Simulation summary

In3GaN4 [P-43m, No. 215] by PBE (remark: doubtful) => Voigt–Reuss–Hill shear modulus 59.26 GPa, isotropic Young's modulus in the Voigt–Reuss–Hill (VRH) scheme 154.5 GPa, polycrystalline Poisson's ratio ν (Hill average) 0.304, Vickers hardness (empirical model) 8.949 GPa, longitudinal acoustic velocity (polycrystalline average) 5.671 km/s, aggregate shear-wave velocity VS 3.011 km/s
HfZrC [Pmn2_1, No. 31], Ta_Hf, 1 in 8 by PET-MAD-S 1.6 (machine-learned potential) => ΔE_sub 0.1 eV
Ta2WMoSi8 [Cmm2], (010) surface, 12.0 Å film by PBE => work function 4.3 eV
PtNiZn2, thin film exposing the (110) face, about 9 Å thick ({101} on the underlying tetragonal axes), with Co for the outermost Ni by RPBE (remark: doubtful) => electronic DOS in a window of about ±0.2 eV centered on the Fermi energy 0.694 states/eV per atom, spin polarization near the Fermi level -43.95 %, largest on-site spin moment 1.574 μ_B